{"formula": "Zn₃SO₂", "sg": "Cmc2₁", "xc": "DFT-PBE", "formation enthalpy [eV atom⁻¹]": -1.19}
{"formula": "ordered InSe₀.₅S₀.₅", "sg": "P6₃mc", "case": "nanosheet, 3-layer", "xc": "PBE+D3(BJ)", "average nearest-neighbour interatomic distance [Å]": 2.598, "separation of the outermost nuclei along the surface normal [Å]": 21.79, "average spacing between adjacent layers [Å]": 8.254}
{"formula": "Ti₇TaSi₈", "sg": "Pmmm", "case": "magnesium at the titanium position (site 5 of 5), sublattice concentration 1/14", "xc": "DFT-PBEsol", "energy of substitution [eV]": 1.61}
{"formula": "NiAgSrAs₂", "sg": "I-4m2", "case": "(1 0 0) face, 6.4 Å thin film", "xc": "DFT (r2SCAN)", "electron work function [eV]": 3.80}
{"formula": "AgMo", "sg": "P2₁/m", "case": "(0 1 0) face, 8.2 Å thin film", "xc": "r²SCAN+SOC", "remark": "doubtful: it includes the strain energy of another functional's geometry", "γ_surf [J/m2]": 1.89}
{"formula": "wurtzite aluminum antimonide", "case": "(11-20) face, 10.9 Å thin film", "xc": "PBEsol+D3(BJ)", "valence band maximum below the vacuum level [eV]": 5.10, "experimental value": "AlSb (F-43m): ionisation energy 5.2 eV"}
{"formula": "ordered Sc₀.₅Al₀.₅N", "sg": "P-6m2", "xc": "SCAN", "remark": "doubtful: it includes the strain energy of another functional's geometry", "formation enthalpy [eV atom⁻¹]": -1.66}
{"formula": "GaInTe₅", "sg": "I-4", "xc": "PET-MAD-S 1.6 (machine-learned potential)", "mean atomic volume [A^3/atom]": 34.2}
{"formula": "InGaAl2O6", "sg": "R3", "xc": "DFT-PBEsol", "Voigt–Reuss–Hill shear modulus [GPa]": 101.3, "VRH Young's modulus [GPa]": 262.0, "frequency of the highest optical mode at Γ in the computed cell [cm-1]": 677.9, "mixing energy relative to GaAlO₃ and InAlO₃ in the R32 structure [meV per atom]": 3.945, "νH": 0.293, "polycrystalline P-wave velocity [km/s]": 7.820}
{"formula": "Ti2SeS", "sg": "P-6m2", "xc": "vdW-DF-cx", "DOS within ~0.2 eV of EF [states/eV per atom]": 0.530, "average Fermi velocity [10⁵ m/s]": 2.546}
{"formula": "CsCl-type cesium hydride", "case": "neutral cesium vacancy, 32-atom supercell", "xc": "DFT-PBE", "average nearest-neighbor outward relaxation at the defect site [Å]": 0.142, "largest displacement of a host atom [Å]": 0.384}
{"formula": "hafnium trisulfide", "case": "nanosheet", "xc": "vdW-DF2", "valence band maximum below the vacuum level [eV]": 6.21}